Computed values

La₃As₂O (space group Immm) by HISS → lowest zone-center optical phonon frequency (negative if imaginary) -109.1 cm^-1
Pb₂Ti₃O₈ (space group C2/m), +1.5% equibiaxial strain in (010) by DFT (r2SCAN) → longest Pb bond length in the first coordination shell 2.350 Å, lattice strain perpendicular to the (010) planes -0.794 %
BGe₂P (space group I-42d) by DFT (PBEsol) → transverse wave speed c_T in a polycrystalline solid 4.203 km s⁻¹, Θ_D (elastic) 540.7 K
ZrTaAl₄ (space group F-43m) by DFT (PBEsol) → volume 16.3 Å³ per atom
Ta₃MoC₄ (space group Pmmm) by PET-MAD-S 1.6 (machine-learned potential) → G_VRH 136.3 GPa, aggregate Young's modulus Y (VRH) 349.9 GPa, Voigt-Reuss-Hill Poisson ratio ν_VRH 0.283, speed of sound (longitudinal, polycrystalline) 5.873 km s⁻¹, transverse wave speed c_T in a polycrystalline solid 3.228 km s⁻¹, Θ_D (elastic) 483.2 K
Ca₆ZrSe₈ (space group Fm-3m), -0.75% equibiaxial strain in (001) by DFT (r2SCAN) (remark: without LO-TO splitting) → highest optical phonon frequency at Γ 267 cm^-1
CdHf3N4 (space group Pm-3m) by DFT (PBEsol) → near-Fermi-level density of states (DOS, window half-width ≈ 0.2 eV) 0.159 states/eV per atom, G_VRH 152.2 GPa, aggregate Young's modulus Y (VRH) 381.8 GPa, C11 518.0 GPa, C12 129.4 GPa, C44 129.2 GPa
TiSe₂Cl₂ (space group P-1) by PET-OMAD-S+D3(BJ) (machine-learned potential) (remark: without LO-TO splitting) → highest optical phonon frequency at Γ 352 cm^-1
Zr₃S₄Se₂ (space group P3m1) by GW (G0W0@HSE06) → computed smallest valence-to-conduction band gap at the same k-point 2.254 eV
ScNb₂Zn (space group P4/mmm) by PET-OMat-S (machine-learned potential) → lowest zone-center optical phonon frequency (negative if imaginary) 148.2 cm^-1
Nb₄CN₃ (space group Pmm2) by DFT (r2SCAN) → electron-phonon coupling parameter 0.240, conduction-electron mean free path at 300 K 7.247 nm
PtCo₂Pd (space group P4mm) by PBEsol+DMFT → maximum dynamically screened moment of a d shell in the paramagnetic state 1.399 μ_B, largest equal-time local magnetic moment of any d shell 1.830 μ_B, mass enhancement m*/m 3.111